r2SCAN run on TiNbAlC [P6₃mc, hexagonal] finished: V/N = 14 A^3/atom
LDA run on TaAs2SbO10 [Fmm2], at 8 GPa finished: V/N = 11 A^3/atom
r²SCAN+rVV10 run on HfPt₂Se₆ [C2/m, monoclinic] finished: V/N = 23 A^3/atom
MACE-MPA-0 (machine-learned potential) run on Y3Co2Sn3 [C2/m], -1.5% biaxial strain in the (001) plane finished: V/N = 22 A^3/atom
SevenNet-0 (machine-learned potential) run on RuPdNi₂B₂ [Fmm2, orthorhombic], -1.6% biaxial strain in the (010) plane finished: V/N = 10 A^3/atom
EAM (force field) run on Ag₃Cu₅ [P2/m, monoclinic], -1.5% biaxial strain in the (001) plane finished: V/N = 14 A^3/atom
PBEsol run on Nb₂Ru₅ [R-3m, rhombohedral] finished: V/N = 15 A^3/atom
LDA run on Ti₂Mn₂Ir₂GaAl [P-4m2, tetragonal] finished: V/N = 13 A^3/atom
PBEsol run on ZrTi₄Co [P4/mmm, tetragonal] finished: V/N = 16 A^3/atom
PBEsol run on ZrTi₂NiSi₄ [Pm, monoclinic], -2.4% biaxial strain in the (001) plane finished: V/N = 15 A^3/atom
PET-OMat-S (machine-learned potential) run on Si₇Ge₂Sn₅ [R3m, rhombohedral], -1.6% biaxial strain in the (10-10) plane finished: V/N = 26 A^3/atom
rVV10 run on GeTe5 [Cmcm] finished: V/N = 35 A^3/atom
PET-OMat-S+D3(BJ) (machine-learned potential) run on Zr₂Hf₂S₇Se [Cm, monoclinic], at 4 GPa finished: V/N = 21 A^3/atom
PBEsol run on Sr₃Sc₃Ge₂NbO₁₄ [P321, trigonal] finished: V/N = 14 A^3/atom
PBEsol run on MgCo₂BiO₆ [R3, rhombohedral], at 16 GPa finished: V/N = 9 A^3/atom
PET-OMat-S+D3(BJ) (machine-learned potential) run on LaZnGeI [R-3m, rhombohedral], +2.4% biaxial strain in the (0001) plane finished: V/N = 29 A^3/atom